Formula; Space group; System; Theory; Result
spinel nickel germanate; -; P_Ge, 1 of 8 replaced; r²SCAN; "total spin magnetic moment of the cell 31.07 Bohr magnetons; maximum site-projected spin moment 1.663 Bohr magnetons"
BaH₄O₂Br₂(001) surface; C2/c, monoclinic; film thickness 7.6 Å; HSE12s; computed direct gap E_g,dir 5.668 eV
B2 cobalt aluminide; -; As_Al, dopant: As, 25%; PBEsol; "density of electronic states g(E) within roughly 0.4 eV on either side of the Fermi level 0.495 states/eV per atom; spin polarization near the Fermi level 7.36 %; total spin magnetic moment of the cell 2.294 Bohr magnetons; maximum site-projected spin moment 0.602 Bohr magnetons"
Y₂NiAl₄Si₂(001) surface; I4/mmm, tetragonal; film thickness 9.5 Å; LDA; workfunction 3.0 eV